magnesium oxide, Sc–B complex (Sc_Mg–B_Mg), charge +1, spin 1/2, about Cs symmetry, nucleus: Mg with 6 O at 2.04 to 2.12 Å and 1 B at 2.53 Å, 2.53 Å from the atom with the most spin; PBEsol on HSE06 geometries; ²⁵Mg quadrupolar coupling constant CQ: -1.15 MHz; Voronoi spin population of the atom: 0.008 electrons